Calculated properties

## H adatom on Mo(110) precovered with 9.1 O atoms per nm², lateral cell area: 1.75 nm²
optB88-vdW//rev-vdW-DF2 results
remark: the same calculation in rev-vdW-DF2 missed its lab check on clean surfaces; the clean surface's cell may differ in width
change in adsorption energy from the clean surface (positive if weaker): 0.17 eV

## atomic H adsorbed on Ru(0001) precovered with 2.5 acac per nm², 1.59 nm² cell, acac: acetylacetonate
rev-vdW-DF2 results
remark: this method missed its lab check on clean surfaces; the clean surface's cell may differ in width
change in adsorption energy from the clean surface (positive if weaker): -0.01 eV

## Rh(CH₂CHCH₂)₂ adsorbed on Rh(111) with a precoverage of 5.7 CO nm⁻², lateral cell area: 1.57 nm²
RPBE//rev-vdW-DF2 results
remark: the same calculation in rev-vdW-DF2 missed its lab check on clean surfaces; the clean surface's cell may differ in width
change in adsorption energy from the clean surface (positive if weaker): 0.35 eV

## H(ads) on Ir(211) predosed with H to 5.5 atoms per nm², lateral cell area: 1.82 nm²
optB88-vdW//rev-vdW-DF2 results
remark: the same calculation in rev-vdW-DF2 missed its lab check on clean surfaces; the clean surface's cell may differ in width
change in adsorption energy from the clean surface (positive if weaker): 0.34 eV